Computed values

## CaTlSCl, 2D sheet, 180°-twisted bilayer, Tl-on-S stacking
LAK results
calculated band gap: 1.01 eV

## AgIn3SbAsSe2 (Pmm2), 3 + 3 superlattice
r²SCAN results
average volume per atom: 29.9 Å3/atom